Computed values

When Cs₂NaCaF₆ (space group Fm3̄m) (under 6 GPa) is calculated with optB88-vdW, the electronic density of states near the Fermi level (within about 0.2 eV) is 1.853 states/eV per atom.